Simulation summary

Compound & Symmetry & System & Method & Result \\
\hline
FeSi-type PtAl & - & uniaxially strained by +3.6% along [111], zero transverse strain & LDA & electronic density of states near the Fermi level (within about 0.2 eV) 0.224 states/eV per atom \\
PdCu4 & I4/m & +2.25% uniaxial strain along [001] & LDA (VWN) & electronic density of states near the Fermi level (within about 0.2 eV) 0.326 states/eV per atom \\
rhombohedral Ta-W-Ru compound Ta2W4Ru & R-3m & - & PBEsol & electronic density of states near the Fermi level (within about 0.2 eV) 0.614 states/eV per atom; shear modulus (VRH average) 129.1 GPa; E_VRH 337.3 GPa; c11 464.7 GPa; c12 212.1 GPa; c13 202.8 GPa \\
monoclinic Pd-Pt compound PdPt5 & C2/m & - & AM05 & electronic density of states near the Fermi level (within about 0.2 eV) 1.865 states/eV per atom \\
orthorhombic Ta-W-Mo compound TaW4Mo & Cmm2 & - & PBEsol+SOC & electronic density of states near the Fermi level (within about 0.2 eV) 0.424 states/eV per atom \\
tetragonal Ba-In compound Ba5In & P4/mmm & -1.2% (100) biaxial strain & rev-vdW-DF2 & electronic density of states near the Fermi level (within about 0.2 eV) 1.486 states/eV per atom \\
TaAu3 & P4/mmm & - & PBEsol & electronic density of states near the Fermi level (within about 0.2 eV) 0.529 states/eV per atom; average electron speed at the Fermi level 6.672 10⁵ m/s; shear modulus (VRH average) 49.39 GPa; E_VRH 136.4 GPa; c11 249.8 GPa; c12 148.4 GPa \\
cubic Zr-Ru-Pd-Ga compound ZrRuPdGa & F-43m & - & PBEsol & electronic density of states near the Fermi level (within about 0.2 eV) 0.678 states/eV per atom; average electron speed at the Fermi level 3.840 10⁵ m/s; free-carrier plasma energy averaged over all directions 4.394 eV; direction-averaged resistivity scaling figure of merit (ρ_0λ) 10.63 10⁻¹⁶ Ω m² \\